[transition-state theory on rev-vdW-DF2//r²SCAN+rVV10 (no better than guessing on published processes)] uncovered W(110) compared with a SiOCH surrogate, methylated amorphous SiO₂ carrying 2.8 Si-bound CH₃ and 1.4 OH per nm², initial uptake of pentakis(dimethylamido)tantalum after the inhibitor acetylacetone (enol) (100 Pa; a full layer wherever it stays), precursor gas at 10 Pa (remark: this method missed its lab check on sticking probabilities; first steps on ideal surfaces, not a film's selectivity; one patch of a glass that a learned potential made; the slab may have a lower form; this approach missed its lab check on selectivity; uptake on W(110) may be too low): log10 of the uptake rate on W(110) over that on SiOCH (150 °C) = -63.7, log10 of the uptake rate on W(110) over that on SiOCH (250 °C) = -53.5, log10 of the uptake rate on W(110) over that on SiOCH (350 °C) = -46.3